First-principles data

ωB97M-V//ωB97X-D3(BJ) predicts that gaseous SeCl(NiPr2) (name: chloro(diisopropylamido)selenium) (remark: not checked against measurements) has a vertical IE of 8.48 eV, an adiabatic EA with the anion optimized to a complex of weakly interacting fragments of 1.82 eV and an anion vertical detachment energy (anion consists of loosely bound fragments) of 4.27 eV.

PBE0-D3(BJ)//ωB97X-D3(BJ) gives gaseous Ti(NMe2)3(OSiH3) (name: tris(dimethylamido)(siloxo)titanium) (remark: not checked against measurements) a vertical IE of 7.58 eV, an adiabatic ionization energy of 6.87 eV, an electron affinity E(optimized neutral) − E(optimized anion) of 0.48 eV and a VDE of the anion of 1.16 eV.

B2GP-PLYP-D3(BJ)//ωB97X-D3(BJ) gives gaseous Si(OMe)3(dmae) (name: (2-dimethylaminoethoxy)trimethoxysilane) (remark: not checked against measurements) a vertical IE of 8.15 eV and an adiabatic ionization energy of 7.23 eV.

PBE0-D3(BJ)//ωB97X-D3(BJ) gives gaseous Se(NH2)(OtBu) (name: amido(tert-butoxo)selenium) (remark: not checked against measurements) a vertical IE of 8.33 eV, an adiabatic ionization energy of 7.69 eV, an electron affinity E(optimized neutral) − E(optimized anion) of 0.29 eV and a VDE of the anion of 2.07 eV.

CCSD(T)//ωB97X-D3(BJ) gives gaseous MoMe6 (name: hexamethylmolybdenum) (remark: not checked against measurements) a vertical IE of 8.72 eV and an adiabatic ionization potential (cation consists of loosely bound fragments) of 5.78 eV.

r²SCAN-D4//ωB97X-D3(BJ) predicts that gaseous BMe3(NHMe2) (name: (dimethylamine)trimethylboron) (remark: not checked against measurements) has a vertical IE of 9.01 eV and an adiabatic ionization energy of 7.94 eV.

r²SCAN-D4//ωB97X-D3(BJ) gives gaseous La(NH2)(NEtMe)2 (name: amidobis(ethylmethylamido)lanthanum) (remark: not checked against measurements) a vertical IE of 6.42 eV, an adiabatic ionization energy of 6.27 eV, an E(neutral) − E(anion) with both at the neutral equilibrium geometry of 0.30 eV, an electron affinity E(optimized neutral) − E(optimized anion) of 0.40 eV and a VDE of the anion of 0.50 eV.

CCSD(T)//ωB97X-D3(BJ) predicts that gaseous SiMe3(OAc) (name: (acetato)trimethylsilane) (remark: not checked against measurements) has a vertical IE of 10.29 eV and an adiabatic ionization energy of 9.04 eV.

PBE0-D3(BJ)//ωB97X-D3(BJ) predicts that gaseous LaEt2(OH) (name: diethyl(hydroxo)lanthanum) (remark: not checked against measurements) has a vertical IE of 7.29 eV, an ionization energy (adiabatic, cation rearranged) of 6.46 eV, an electron affinity E(optimized neutral) − E(optimized anion) of 0.33 eV and a VDE of the anion of 0.59 eV.

r²SCAN-D4//ωB97X-D3(BJ) gives gaseous MnCp(CO)(OH2) (name: aqua(carbonyl)(cyclopentadienyl)manganese) (remark: not checked against measurements; a ground state's spin is unsure) a vertical IE of 6.13 eV, an adiabatic ionization energy of 5.88 eV, an E(neutral) − E(anion) with both at the neutral equilibrium geometry of 0.44 eV and an adiabatic EA with the anion optimized to a complex of weakly interacting fragments of 1.17 eV.

r²SCAN-D4//ωB97X-D3(BJ) predicts that gaseous Se(tBu)2 (name: bis(tert-butyl)selenium) (remark: this method's mean absolute error is over its lab check's limit) has a vertical IE of 7.65 eV.

r²SCAN-D4//ωB97X-D3(BJ) gives gaseous SeMePh (name: methyl(phenyl)selenium) (remark: not checked against measurements) a vertical IE of 7.58 eV and an adiabatic ionization energy of 7.52 eV.